Calculated properties

## amorphous In-Ga-Zn oxide (In:Ga:Zn = 2:1:3), O atom (bonded to 3 In and 1 Zn; 3.52 Å from the defect) at an O vacancy (charge +2; the missing O was bonded to 2 In and 1 Zn; nearest metals Zn at 2.3 Å, In at 2.3 Å, In at 2.8 Å, In at 3.1 Å and In at 3.2 Å)
r²SCAN results
remark: such values missed their lab check; a learned potential made the glass
¹⁷O quadrupolar coupling constant C_Q: -3.16 MHz
electric-field-gradient (EFG) asymmetry η: 0.77

## gas-phase ion-pair formation e⁻ + Ti(OtBu)4 → Ti(OtBu)3⁺ + OtBu⁻ + e⁻
PBE0-D3(BJ)//ωB97X-D3(BJ) results
remark: not checked against measurements
0 K thermochemical limit for the reaction: 8.60 eV

## the aqueous cleavage of the Si-N bond of Si(NH2)3-NH2 (a cluster model of silicon nitride) by OH⁻, 4 further explicit waters, etchant at 1 mol/L, associative path
r2SCAN-D4/SMD//B3LYP-D4 results
remark: this method missed its lab check; in ωB97M-V/SMD it lies below a neighboring minimum, so is no barrier from that side
relative free energy of the second transition structure (H transfer) at 25 °C, with the sum of the isolated reactants set to zero: 22.6 kJ/mol

## monoclinic hafnia in P21/c, Mg on the Hf site paired with interstitial Li, charge 0, spin 1/2, about C1 symmetry, nucleus: Hf with 7 O at 2.08 to 2.25 Å, 2.25 Å from the atom with the most spin
r2SCAN on HSE06 geometries results
remark: this charge is never the stable one
spin density integrated over the atom's Voronoi cell: -0.011 electrons